DFT results

Crystal	Space group	System	Functional	Remark	Result
one calcium atom on an unsupported 1H-WSe2 monolayer with two neighbouring selenium vacancies on the upper side	-	-	RPBE on r²SCAN+rVV10 geometries	the same calculation in r2SCAN+rVV10 missed its lab check	binding energy at the most stable site, relative to the free atom (positive = bound) 2.40 eV; energy at the top of the pass-through barrier, relative to the atom far from the sheet 2.73 eV; ΔE at the most stable site, relative to an adatom on the defect-free sheet -2.35 eV; relative energy of the pass-through transition state (zero: adatom on pristine sheet) 2.79 eV
Ge(100)-(2×1), with one H on each dimer atom	-	band of the C-C stretch of CH3 bonded to C (mixed with the rock of CH3 bonded to C; N-C stretch of CH2 bonded to C and N; the lower in wavenumber of 2 such; 3 modes per cell) at the reacting site after the step Ge-H* + Hf(NEtMe)4 → Ge-Hf(NEtMe)3* + HNEtMe, 1.3 nm² cell	rev-vdW-DF2	the product may have lower forms	mean bond length ⟨r⟩ of the stretching bonds 1.526 Å
cristobalite-like germanium diselenide	No. 122	Ta(i)	DD-RSH-CAM	a lower state may be missing; a further charge may be stable; this method missed its lab check	most positive stable charge state 3 e
amorphous gallium zinc oxide with an atomic Ga:Zn ratio of 5:1	-	O atom (bonded to 2 Ga and 1 Zn; 3.07 Å from the defect) at an O vacancy (charge 0; the missing O was bonded to 2 Ga and 1 Zn; nearest metals Ga at 1.6 Å, Ga at 1.7 Å, Zn at 2.6 Å, Ga at 3.0 Å and Ga at 3.3 Å)	r2SCAN	such values missed their lab check; a learned potential made the glass	C_Q (e²qQ/h) of ¹⁷O 6.34 MHz; η (EFG) 0.39
theta-alumina	-	Mg(Al), charge 0, spin 1/2, on the Al site with 6 O at a mean 1.93 Å, about C1 symmetry, nucleus: Al with 4 O at 1.73 to 1.83 Å, 1.83 Å from the atom with the most spin	PBEsol on HSE06 geometries	HSE06, which gave the structure, may spread the hole too far; the isotropic part lacks core polarization	²⁷Al isotropic hyperfine coupling constant -13.9 MHz; ²⁷Al anisotropic hyperfine constant b (A∥ = a + 2b) 0.60 MHz
added nitrogen atom in amorphous Ta50C25N25	-	averaged over supercells, no ZPE correction	RPBE on rescaled r²SCAN geometries	not checked against measurements; a most stable site has a host atom moved to another place, and a lower one may have been missed; a cell of the glass isn't fully settled; a learned potential made the glass	ΔE_sol per atom from N2(g) at the lowest-energy site -1.30 eV
amorphous indium gallium oxide with an atomic In:Ga ratio of 3:1	-	O atom (bonded to 3 In and 1 Ga at 1.90 to 2.26 Å), sample 8, generated by quenching, no defect introduced	HSE06 on r²SCAN geometries	such values missed their lab check; a learned potential made the glass	C_Q (e²qQ/h) of ¹⁷O 3.01 MHz
a-InGaZnO4, bare surface	-	band of the rock of CH3 bonded to Al (mixed with the Al-C stretch of CH3 bonded to Al; the 3rd highest in wavenumber of 4 such; one mode per cell) at the reacting site before the step AlMe2* → AlMe* + Me* (earlier: AlMe3 monomer dissociates at its bond to Me), supercell cross-section 1.2 nm²	PBEsol	such values missed their lab check in r2SCAN+rVV10; one small patch, and a learned potential made the glass	harmonic frequency 602 cm⁻¹
bare CoSi2(111), ending in a Si-Co-Si trilayer	-	ordered monolayer of the amine C10H6F17N (R-NH2 → RNH2*, R = 1H,1H,2H,2H-perfluorodecyl), 3.28 × 10¹⁴ molecules/cm², 2 per cell	optB88-vdW on rev-vdW-DF2 geometries	not checked against measurements	energy of reaction per attached molecule starting from the unfunctionalised substrate and the gas (negative if downhill) -1.83 eV
oxidation by aqueous H2O2 of the Si–Si bond in silicon modeled as a Si(SiH3)(OH)2–SiH3 cluster	-	c(etchant) = 1 mol dm⁻³, one-step oxidation, no extra explicit water molecules	ωB97M-V/C-PCM//B3LYP-D4	this method missed its lab check	complexation free energy at 25 °C (reactant complex minus separated reactants) 21.4 kJ/mol; Gibbs free energy change from the separated reactants to the product complex at 25 °C -540.7 kJ/mol
diamond cubic Si	Fd-3m	In on Si's site next to Sb on Si's site, in its lowest form at each charge	HSE06	-	defect relaxation volume for q = 0 22.6 Å^3; dE_f/dε for biaxial strain in the (001) plane, tension positive, q = 0 -174 meV/%; strain derivative of the defect formation energy for uniaxial stress along [110] (tensile strain positive), charge state 0, minimum over defect orientations -86 meV/%; strain derivative of the defect formation energy for uniaxial stress along [110] (tensile strain positive), charge state 0, maximum over defect orientations -76 meV/%
4H-silicon carbide	-	Ti(Si)-F(i) pair, 4H polytype, charge 0, spin 1/2, on the quasi-cubic site of Si, about Cs symmetry, nucleus: Ti with 1 F at 1.87 Å, 4 C at 1.99 to 2.20 Å and 3 Si at 2.53 to 2.58 Å, part of the defect and with the most spin	r²SCAN on HSE06 geometries	transition-metal guests' couplings missed their lab check; this charge is never the stable one; much of the isotropic part may be the PAW potential's error; the orbital term is left out, and may be large; in a test radical the isotropic part was over 25% off the all-electron value	⁴⁷Ti isotropic hyperfine coupling constant 14.9 MHz
amorphous gallium zinc oxide with an atomic Ga:Zn ratio of 1:2	-	O atom (bonded to 1 Ga and 3 Zn; 3.91 Å from the defect) at an O vacancy (charge 0; the missing O was bonded to 3 Ga and 1 Zn; nearest metals Ga at 1.6 Å, Ga at 1.7 Å, Ga at 2.1 Å, Zn at 2.4 Å and Ga at 3.1 Å)	HSE06 on r²SCAN geometries	such values missed their lab check; a learned potential made the glass	C_Q (e²qQ/h) of ¹⁷O 2.61 MHz
pristine (010) facet of Pnma NiSi (smallest lattice constant b)	-	N atom (bonded to 2 H and C, and to Si of the surface) of intact adsorbed MeNH2, surface coverage 0.89 nm⁻²	PBEsol ΔSCF on r²SCAN+rVV10 geometries	its lab check passed, but had no case like this; the thin slab distorts; the surface is metastable, as it has a lower form	N 1s core-level binding energy (CLBE, Fermi-level reference, aligned to one measured peak) 400.99 eV
bare, unpassivated (10-10) AlN	-	Si atom (in H7NSi3; bonded to 2 H and N, and to N of the surface; one of 2 alike) of reacted trisilylamine (split into H7NSi3 (on N) and 2 × H (on Al)), surface coverage 1.08 nm⁻²	PBEsol ΔSCF on r²SCAN+rVV10 geometries	its lab check passed, but had no case like this; other products may be lower	Si 2p3/2 core-level binding energy (CLBE, from the surface's pre-adsorption vacuum level, aligned to one measured peak) 106.48 eV
V on Nb's site in amorphous NbN	-	mean over sites	r2SCAN	not checked against measurements; a learned potential made the glass; sites were chosen for an easy hop of the host's atom	binding energy to a neighboring Nb vacancy (positive = attractive) -0.11 eV; migration barrier into a neighboring Nb vacancy 0.89 eV; excess activation energy of vacancy-mediated hopping over Nb's own (hop barrier difference less vacancy binding) -0.42 eV